Task: estimate the r2SCAN meta-GGA result for Rb<sub>4</sub>NbO<sub>4</sub> (space group C2/m).
Answer: average Nb-site bond length (4 nearest neighbors) 1.945 angstrom

Q: What does r2SCAN meta-GGA give for Nb<sub>2</sub>Zr<sub>4</sub>B<sub>3</sub>C (space group C2)?
A: The average Nb-site bond length (4 nearest neighbors) is 2.275 angstrom.

Q: What does r2SCAN meta-GGA give for NbSi<sub>3</sub>C<sub>3</sub>Sn (space group Pm)?
A: The average Nb-site bond length (4 nearest neighbors) is 2.541 angstrom.

Task: estimate the HSE06 hybrid DFT result for Ni2NbPO7 (space group Cm) (remark: not the ground state).
Answer: average Nb-site bond length (4 nearest neighbors) 1.858 angstrom